DFT results

Compound  Case  Method  Remark  Result
Y2O3(111) (bixbyite, Ia-3, fluorinated surface, 9.3 F/nm²)  etch step HF(g) → F (on 1 Y) + H (on 1 O) (HF splitting its H-F bond, starting over Y and O), surface area of 1.94 nm² per cell  RPBE//r2SCAN+rVV10  not checked against measurements; the surface has many forms, and lower ones may exist  adsorption energy before reaction (negative if bound) -0.30 eV; reaction energy (from the separated reactants to the product) -1.00 eV
hydroxylated monoclinic ZrO2(-111), with 2.3 terminal OH, 2.3 bridging OH and 2.3 H2O per nm²  reaction O-H* + AlMe2(OiPr) → O-AlMe(OiPr)* + CH4 (first ligand exchange), 1.33 nm² cell  RPBE//r2SCAN+rVV10  not checked against measurements; other bonds change too  adsorption energy before reaction (negative if bound) -0.49 eV
hydroxylated rutile-SnO2(110) carrying 4.7 terminal OH nm⁻² and 4.7 bridging OH nm⁻²  reaction O-In(acac)2* + H2O → O-In(OH)(acac)* + Hacac (co-reactant's ligand exchange; following O-H* + In(acac)3 → O-In(acac)2* + Hacac; the grafted In is bonded to one O and one OH of the surface), A = 1.29 nm² per surface cell  rev-vdW-DF2//r2SCAN+rVV10  not checked against measurements; sensitive to the slab's thickness  adsorption energy before reaction (negative if bound) -0.73 eV; reaction energy (from the separated reactants to the separated products, at the best site found) 0.35 eV
In2O3(111) (bixbyite, Ia-3, fluorinated surface, 3.4 F/nm²)  ligand transfer F* + Sn(acac)2 → acac* + SnF(acac), which hands acac to a top In atom (originally bonded to 3 O and 3 F), surface area of 1.78 nm² per cell  rev-vdW-DF2//r2SCAN+rVV10  not checked against measurements; the reagent may bind far more strongly at the surface's O  adsorption energy before reaction (negative if bound) -1.09 eV
H-covered Si0.5Ge0.5(100) surface (2×1, 1 H on each dimer atom)  etch step (*Si)Ge(OH)3 + H2O(g) → *SiH + Ge(OH)4(g) (H2O breaking the last Ge-Si back bond; once the site has reacted with 2 H2O), Ge site, reactant r(Ge-O) = 1.78, 1.79, 1.80 Å and r(Ge-Si) = 2.39 Å, rupture of the 2.39 Å bond, A_cell = 1.22 nm²  r2SCAN+rVV10  not checked against measurements; one random arrangement of the alloy  adsorption energy before reaction (negative if bound) -0.50 eV
2×1-reconstructed Ge(001), otherwise H-terminated  reaction SiHCl3(g) → SiCl3* + H* (dissociative adsorption; SiCl3 goes to the Sn atom and H to the Ge atom) at the two atoms of one dimer (bare Ge and bare Sn), A = 2.56 nm² per surface cell  rev-vdW-DF2//r2SCAN+rVV10  not checked against measurements  adsorption energy before reaction (negative if bound) -0.40 eV; reaction energy (from the separated reactants to the product) -1.16 eV
Cl/Ge(111)  reaction BH3(g) + Cl* → BH2* + HCl(g) (exchange with a surface group; the two bonds swap partners) at a surface Ge atom, A = 1.25 nm² per surface cell  RPBE//r2SCAN+rVV10  not checked against measurements  adsorption energy before reaction (negative if bound) 0.49 eV; reaction energy (from the separated reactants to the separated products) 0.22 eV; reaction energy (from the separated reactants to the adsorbed products, before desorption) 0.25 eV; desorption energy of the gaseous product -0.03 eV
(110) surface of MgF2  ligand transfer F* + HBr → Br* + HF, which hands Br to a top Mg atom (originally bonded to 5 F), surface area of 1.58 nm² per cell  ωB97M-V//r2SCAN+rVV10  not checked against measurements  adsorption energy before reaction (negative if bound) -0.71 eV
clean GaAs(110)  reaction GaCl3(g) → GaCl2* + Cl* (dissociative adsorption; GaCl2 goes to the Ga atom and Cl to the As atom) at two top atoms that face each other across a trough (bare Ga and bare As), 1.35 nm² cell  RPBE//r2SCAN+rVV10  not checked against measurements  adsorption energy before reaction (negative if bound) -0.97 eV; reaction energy (from the separated reactants to the product) 0.42 eV
hydroxylated α-Al2O3(0001), with 15.3 bridging OH per nm²  reaction O-ZrCl3* + H2O → O-ZrCl2(OH)* + HCl (co-reactant's ligand exchange; following O-H* + ZrCl4 → O-ZrCl3* + HCl; the grafted Zr is bonded to one O and two OH of the surface), 1.37 nm² cell  r2SCAN+rVV10  not checked against measurements  adsorption energy before reaction (negative if bound) -0.79 eV; reaction energy (from the separated reactants to the separated products) 0.40 eV; reaction energy (from the separated reactants to the adsorbed products, before desorption) -0.17 eV; desorption energy of the gaseous product 0.57 eV
clean anatase TiO2(001)  etch step *Ti + *OH + HCl(g) → *Ti-Cl + H2O(g) (HCl turning OH into H2O; once the site has reacted with 1 HCl), surface area of 1.28 nm² per cell  RPBE//r2SCAN+rVV10  not checked against measurements; the surface is metastable, as it has a lower form  adsorption energy before reaction (negative if bound) 0.16 eV
α-cristobalite SiO2(101) surface with 4.9 single silanol groups/nm²  reaction Mg-O-H* + Zr(NMe2)4 → Mg-O-Zr(NMe2)3* + HNMe2 (next cycle's ligand exchange; following O-H* + MgCp2 → O-Mg(C5H5)* + CpH and then O-Mg(C5H5)* + H2O → O-Mg(OH)* + CpH; the grafted Mg is bonded to two O and one OH of the surface), in-plane supercell area of 1.63 nm²  RPBE//r2SCAN+rVV10  not checked against measurements; includes a rearrangement of the surface; the starting surface has a lower form  adsorption energy before reaction (negative if bound) -0.76 eV
bare cubic TaN(100), distorted  reaction BH3 → BH2* + H* (dissociative adsorption), 1.54 nm² cell  r2SCAN+rVV10  not checked against measurements; its electronic state is in doubt; the ideal slab's distortion is peculiar to this cell  adsorption energy before reaction (negative if bound) -2.86 eV; reaction energy (from the separated reactants to the product, at the best site found) -2.22 eV
clean GaN(000-1) surface with gallium adatoms in a (2×2) arrangement  reaction AsH3(g) → AsH2* + H* (dissociative adsorption; AsH2 goes to the Ga adatom and H to the N rest atom) at an adatom and the nearest rest atom (bare Ga and bare N), A = 1.05 nm² per surface cell  r2SCAN+rVV10  not checked against measurements  adsorption energy before reaction (negative if bound) -0.78 eV; reaction energy (from the separated reactants to the product) -3.42 eV
otherwise chlorine-covered, 2×1-reconstructed (001) surface of silicon  reaction P(SiH3)3(g) → P(SiH3)2* + SiH3* (dissociative adsorption) at the two atoms of one dimer (bare Si and bare Si), in-plane supercell area of 2.36 nm²  RPBE//r2SCAN+rVV10  not checked against measurements  adsorption energy before reaction (negative if bound) 0.18 eV; reaction energy (from the separated reactants to the product) -0.44 eV
hydroxylated (0001) surface of wurtzite-type ZnO, bearing 5.6 bridging OH groups per square nanometre  reaction OH* + N2H4 → NHNH2* + H2O (surface group's replacement), A = 1.08 nm² per surface cell  ωB97M-V//r2SCAN+rVV10  not checked against measurements; a more strongly bound state lies off this path; the polar slab has an unscreened field  adsorption energy before reaction (negative if bound) -1.37 eV